Computed values

Q: What does LC-ωPBE-D3(BJ)/SMD//B3LYP-D4 give for Ge–Ge bond scission by HF2⁻ in water for the germanium model cluster Ge(GeH3)(OH)2–GeH3 (1 M etchant, no further explicit water, associative path) (remark: this method missed its lab check; the vibrations don't confirm a saddle; with so few waters the separated reactants lie too high, so the etchant seems too reactive)?
A: The Gibbs free energy of TS2 (Ge–Ge bond cleavage) relative to the separated reactants at 25 °C is 120.6 kJ/mol.

Q: What does LC-ωPBE-D3(BJ)/SMD//B3LYP-D4 give for the aqueous cleavage of the Zn-O bond of Zn(OH)(H2O)2-OZn(OH)(H2O)2 (a cluster model of an oxide of In, Ga, Zn or Sn, such as IGZO or ITO) by H2SO4 (3 further explicit waters, etchant at 1 mol/L, its parts already together, a path on which the metal first binds the new group) (remark: this method missed its lab check; includes the metal's uptake of water; the metal may hold too few waters; forms with a further bridge, which can be much lower, were left out)?
A: The ΔG(isolated reactants → transition state 2) for cleavage of the Zn–O bond at 25 °C is -88.0 kJ/mol.

Task: estimate the ωB97M-V/SMD//B3LYP-D4 result for the aqueous SiH2(GeH3)-GeH3 + F⁻ reaction (Si–Ge cleavage, SiGe cluster model) (etchant 1 mol dm⁻³, 1 additional explicit solvent water, associative mechanism) (remark: this method missed its lab check; no saddle was found, so a constrained structure stands in for it; with so few waters the separated reactants lie too high, so the etchant seems too reactive).
Answer: ΔG(isolated reactants → transition state 2) for cleavage of the Si–Ge bond at 25 °C 22.5 kJ/mol and Gibbs free energy of TS3 (Si-O bond formation) relative to the separated reactants at 25 °C 29.6 kJ/mol

Task: estimate the PBE0-D3(BJ)/SMD//B3LYP-D4 result for the acetic acid-assisted hydrolysis of the Si-N bond of Si(OH)3-N(SiH3)2 (a cluster model of silicon nitride) in aqueous solution (3 added explicit waters, c(etchant) = 1 mol/L, along the associative path) (remark: this method missed its lab check; in ωB97M-V/SMD it lies below a neighboring minimum, so is no barrier from that side).
Answer: ΔG_TS2 (Si-N breaking + H transfer, T = 25 °C, relative to the free reactants) 46.0 kJ/mol

Task: estimate the LC-ωPBE-D3(BJ)/SMD//B3LYP-D4 result for the oxidation of the Si-Si linkage in SiF3-SiH2OH (a molecular model of silicon) in aqueous media with H2O2 as the oxidant (1 M etchant, +3 explicit H2O, multi-step oxidation) (remark: this method missed its lab check; in ωB97M-V/SMD it lies below a neighboring minimum, so is no barrier from that side).
Answer: Gibbs energy ΔG of transition state 2 (transfer of hydrogen) relative to the infinitely separated reactants at 25 °C 20.1 kJ/mol